Computed values

formula; space group; system; functional; remark; result
ordered RuGe0.5Si0.5; P4/mmm; copper-for-germanium substitution, substitution level 1/8; DFT (PBEsol); -; substitution energy 0.54 eV
Si3GeSn2(11-20) slab; P3m1; 8.3 Å thick hydrogen-passivated film; PBE+D3; doubtful: it includes the strain energy of another functional's geometry; surface energy relative to the bulk and H2 molecules 0.302 J/m²
NaKSb2O6; R3; -; r²SCAN+D3(BJ); doubtful: it includes the strain energy of another functional's geometry; formation energy -1.87 eV per atom
ordered Hf0.5Zr0.5S2(100) slab; I-4m2; 10.1 Å thick; MACE-MPA-0 (machine-learned potential); -; surface energy 0.22 J/m²
GaHf(11-20) slab; P-6m2; 6.2 Å thick; DFT (PBE); -; density of states within about 0.2 eV of the Fermi level 0.655 states/eV per atom
TiSeTe; P3m1; -; DFT (LDA); -; volume 23.0 Å³ per atom
AlIn2As2Sb; P3m1; -; DFT (PBEsol); -; "lattice constant a 4.309 Å; lattice constant c 10.59 Å; density 5.151 g/cm³; mean distance to the nearest neighbour 2.584 Å; shortest distance between two atoms 2.456 Å"
ordered PbTe0.75Se0.25; Pm-3m; -; DFT (PBE); -; volume 34.2 Å³ per atom